Computed values

PET-MAD-S 1.6 (machine-learned potential) predicts that B2NP (R3m) has a bulk modulus K of 224 GPa.

DFT (LDA) gives PbCdSeS (I-4m2) (remark: doubtful: the cell and its end members may not have kept one structure) an energy relative to the composition-weighted average of PbCdS2 and PbCdSe2 in their P4/mmm forms of 7.793 meV per atom.

DFT-PBEsol gives Al substituting for Zn in a sheet of ZnGa2S4 (1 in 4) a calculated largest eigenvalue gap in the neighborhood of the Fermi level of 1.345 eV and a calculated highest occupied to lowest unoccupied eigenvalue gap of 0.000 eV.

PET-OMAD-S (machine-learned potential) predicts that a (11-20)-oriented surface of ordered Cd0.5Zn0.5Se (P3m1) (8.4 Å slab) has a surface energy per unit area of 0.28 J/m2.

SCAN gives bismuth substituting for silicon (Bi_{Si}) in TiSi (Cmmm) (1 out of 16) (remark: doubtful: it includes the strain energy of another functional's geometry) a substitution energy E_sub of 1.74 eV.

DFT (LDA) gives MoSTe (Cm) (remark: doubtful: it includes the strain energy of another functional's geometry) an E_f of -0.68 eV atom⁻¹.

DFT-PBEsol predicts that a neutral Mg vacancy (4-fold site) in Mg3P2 (P-3m1) (30-atom cell, Mg-rich) has an E_f of 3.09 eV.

DFT-PBE gives ordered NiGe0.5Si0.5 (P21/m) a calculated band gap of 0.00 eV.

PET-OMAD-S (machine-learned potential) predicts that a neutral hafnium monovacancy (V_{Hf}) in HfTi2N3 (I4/mmm) (relative to the pure elements, supercell of 30 atoms) has an E_f of 3.40 eV.

r²SCAN+D3(BJ) predicts that a neutral molybdenum monovacancy (V_{Mo}) in TaMoS3Se (P3m1) (relative to the pure elements, supercell of 24 atoms) has an E_f of 6.97 eV.

PBE+D3(BJ) gives a (11-20)-oriented surface of ZnSiCS (R3m) (4.9 Å slab) a workfunction of 4.50 eV.

DFT-PBE predicts that NiAs-type PtSn (P63/mmc) (remark: doubtful: it includes the strain energy of another functional's geometry) has an E_f of -0.57 eV atom⁻¹. In experiments on it, the formation enthalpy is -117 kJ/mol (NiAs type, 298 K).